## Cr3Si (space group Pm-3n)
TPSS results
remark: doubtful: it includes the strain energy of another functional's geometry
E_form: -0.4 eV/atom
experimental value: formation enthalpy = -33 kcal/mol (298 K)

## PdPt3Si4Zr4 (space group Pm)
DFT-PBE results
E_form: -1.1 eV/atom

## CHf7N6 (space group R-3m)
DFT-PBEsol results
E_form: -1.9 eV/atom

## Nb2O5 (space group Pmmn)
DFT-PBE results
remark: doubtful: it includes the strain energy of another functional's geometry
E_form: -2.7 eV/atom
experimental value: Nb2O5 (phase not stated): formation enthalpy = -1940 kJ/mol (298 K)

## Hf2AgCd (space group P4mm)
PW91 results
E_form: -0.1 eV/atom

## Al2B3GaN6 (space group P-6m2)
r2SCAN+D3(BJ) results
remark: doubtful
E_form: -0.3 eV/atom

## C5Nb3Ta2 (space group P-6m2)
vdW-DF-cx results
remark: doubtful: it includes the strain energy of another functional's geometry
E_form: -0.3 eV/atom

## FeO3Ti (space group R3c)
DFT (LDA) results
remark: not the ground state
E_form: -2.5 eV/atom
experimental value: FeO3Ti (R-3): formation enthalpy = -1246.4 kJ/mol, or -2.5836 eV/atom (298 K)

## hexagonal BiK3 (space group P6_3/mmc)
DFT-r2SCAN results
E_form: -0.5 eV/atom
experimental value: formation enthalpy = -226.4 kJ/mol

## Gd4NiAs (space group P4/mcc)
PBE+U results
E_form: -0.5 eV/atom

## AlBNP (space group P-6m2)
PET-MAD-S 1.6+D3(BJ) (machine-learned potential) results
E_form: -0.6 eV/atom

## Mg2SSe5Zn4 (space group P3m1)
PW91 results
E_form: -0.9 eV/atom

## Eu2Ga6Zn11 (space group R-3m)
PBE+U results
E_form: -0.2 eV/atom

## InTl (space group R-3m)
DFT-PBE results
E_form: 0.0 eV/atom

## MoW4 (space group R-3m)
PET-OMAD-S (machine-learned potential) results
E_form: 0.0 eV/atom

## Ge2Sb2Se5 (space group P-3m1)
rev-vdW-DF2 results
E_form: -0.3 eV/atom

## SnGe3 (space group R3m)
LAK results
E_form: 0.1 eV/atom

## KLaZr2O6 (space group Pmm2)
DFT-PBEsol results
E_form: -3.3 eV/atom

## C2NbTa (space group P3m1)
DFT-PBEsol results
E_form: -0.7 eV/atom

## Co2NiSi6 (space group Cmcm)
DFT-r2SCAN results
remark: doubtful: it includes the strain energy of another functional's geometry
E_form: -0.4 eV/atom

## FeKLiO2 (space group Cccm)
PBE+U results
E_form: -1.6 eV/atom

## perovskite LaN3W
DFT-PBE results
remark: doubtful: it includes the strain energy of another functional's geometry
E_form: -1.0 eV/atom

## AgNiW2 (space group Pmmm)
DFT-PBEsol results
E_form: 0.4 eV/atom

## NaBiHf2O6 (space group Fm-3m)
MACE-MPA-0 (machine-learned potential) results
E_form: -2.7 eV/atom

## BBaF2O3Sc (space group P-62c)
SevenNet-0 (machine-learned potential) results
E_form: -3.3 eV/atom

## HfN4Nb2Ta (space group P4/mmm)
SCAN results
remark: doubtful: it includes the strain energy of another functional's geometry
E_form: -1.2 eV/atom

## CuGaTe2 (space group P4/mmm)
PET-OMat-S (machine-learned potential) results
E_form: -0.1 eV/atom
experimental value: CuGaTe2 (I-42d): formation enthalpy = -168.2 kJ/mol

## BiSbSe3 (space group Cc)
WC results
E_form: -0.3 eV/atom

## BCoMn3Y (space group P6/mmm)
DFT-PBE results
E_form: -0.1 eV/atom

## CRu2Te (space group Pmn2_1)
DFT-PBE results
E_form: 0.3 eV/atom

## AsB2N (space group P3m1)
DFT-PBEsol results
E_form: 0.1 eV/atom

## Ge5Si3 (space group Pm)
DFT-r2SCAN results
E_form: 0.0 eV/atom